PbCd4Se5 [Imm2] was studied in HSE06, where its ΔH_f equals -0.67 eV atom⁻¹.